hydroxylated (0001) surface of α-Al2O3 with OH coverages of 5.1 nm⁻² (terminal) and 5.1 nm⁻² (bridging), surface Al atom (bonded to 6 O; 3.3 Å below the surface's top heavy atom; one of 14 alike) by PBEsol ΔSCF on r²SCAN+rVV10 geometries (remark: its calibration, in a metal, may not carry over) => core-level Al 2p3/2 binding energy (from the vacuum level, calibrated to one measured line) 79.22 eV